Calculated properties

formula	symmetry	theory	remark	result	lab value
Bi2InMg9	P4/mmm, #123	r²SCAN	-	compression modulus 44 GPa	-
WNiCa2O6	C2/m, #12	r²SCAN+U	-	formation energy -2.60 eV per atom	-
L12 Pt3Sc	Pm-3m, #221	r²SCAN	-	unscreened Drude plasma energy 4.95 eV; energy of the lowest-lying plasmon 11.65 eV; absorptance averaged over the solar spectrum in the opaque limit 43 %; daylight transmittance of a 10 nm film 11 %; average imaginary part of the interband relative permittivity (800–2500 nm) 21	-
Sn2CdMgRb4	C2/m, #12	r²SCAN	-	electron effective mass me* at 2° from c 0.33 m₀; b-axis electron effective mass 0.65 m₀; electron mass in a direction 2° away from the perpendicular to the b–c plane 1.3 m₀	-
FeIn2SbO7	Imma	r²SCAN+U	-	a-axis electron effective mass 0.26 m₀; b-axis electron effective mass 0.27 m₀; c-axis electron effective mass 0.27 m₀	-
In2BaSe2S2	Cccm, #66	r²SCAN+rVV10	-	average partial charge on barium by Bader partitioning 1.52 e; average partial charge on indium by Bader partitioning 1.23 e; average partial charge on selenium by Bader partitioning -0.94 e; average partial charge on sulfur by Bader partitioning -1.05 e	-
Cu12Zn3Ge	P4/mmm	r²SCAN	-	Re(ε) at 633 nm -15; Im(ε) at 633 nm 6.0	-
Y7La3	C2/m, #12	r²SCAN	-	elastic stiffness constant C46 2.9 GPa	-
BaC2O4·2H2O	P21/c	r²SCAN+rVV10	-	number of electrons in occupied 5p states per Ba atom 6.0; centroid of the occupied Ba 5p PDOS (E_VBM = 0) -10.10 eV; number of electrons in occupied 1s states per H atom 0.4; centroid of the occupied H 1s PDOS (E_VBM = 0) -6.66 eV; number of electrons in occupied 2p states per C atom 1.9; centroid of the occupied C 2p PDOS (E_VBM = 0) -6.14 eV	-
CuNi4Nb	F-43m, #216	r²SCAN	-	formation energy -0.17 eV per atom	-
AgIO4	I41/a	r²SCAN	-	G 14.8 GPa; Young's modulus 40.6 GPa; Poisson's ratio σ 0.37; calculated density 5.82 g/cm³; B 52.0 GPa; AU 0.13	density = 5.57 g/cm³
Au3CoY4	P4/mmm, #123	r²SCAN	-	ħω_p 4.63 eV; rms band velocity at the Fermi level 5.87 ×10⁵ m/s; λ × ρ0 14.2 ×10⁻¹⁶ Ω m²; ħω_p,min 3.97 eV; highest plasma frequency ωp in any direction 4.93 eV; resistivity–mean free path product along the best axis 12.4 ×10⁻¹⁶ Ω m²	-
CrZr2Si2	P4/mbm, #127	r²SCAN	With all its spins parallel, the crystal lies 13 meV per spin above this order in r2SCAN, which is far less than in the model. So its spins don't follow the model, and none of these values can be relied on	avg. spin mag. moment per Cr (own + induced) 2.64 Bohr magnetons	-
CeS3	P2_1/m, #11	r²SCAN+rVV10	-	volume 24.3 Å³/atom	-
defect chalcopyrite Ga2MnSe4	-	r²SCAN	-	hull distance 0.0 meV/atom; crystal binding energy relative to isolated atoms 3.51 eV per atom; calculated density 4.81 g/cm³	-
C17H14ClNO	P2_1, #4	r²SCAN+rVV10	-	NN H–N separation 1.02 Å; NN C–H separation 1.08 Å; NN C–C separation 1.21 Å; NN C–O separation 1.24 Å; NN C–Cl separation 1.73 Å	-